DFT-PBEsol predicts that CuSc3P2Te2 [P-4m2] (remark: without LO-TO splitting) has a highest phonon wavenumber at q = 0 (without LO–TO splitting) of 389 1/cm.